Within r²SCAN, LaAgSn in P-6m2 is found to have an interband imaginary permittivity ε″ at 0.5 eV of 33, an interband imaginary permittivity ε″ at 0.75 eV of 22, an interband imaginary permittivity ε″ at 1 eV of 13, an interband imaginary permittivity ε″ at 1.25 eV of 14, an interband imaginary permittivity ε″ at 1.5 eV of 26 and an interband imaginary permittivity ε″ at 2 eV of 16. V3O7 in P1 was studied in r2SCAN+U+rVV10, where its number of electrons in occupied 3d states per V atom equals 2.9, its occupied V 3d band center relative to the valence band maximum equals -4.54 eV, its number of electrons in occupied 2p states per O atom equals 4.7 and its occupied O 2p band center relative to the valence band maximum equals -4.04 eV.